BaSrMgMoO₆ (F4̄3m) | r²SCAN+D3(BJ) (remark: doubtful: the cell and its end members may not have kept one structure) | energy of mixing from Ba2MgMoO6 and Sr2MgMoO6 in the Fm-3m structure 7.724 meV/atom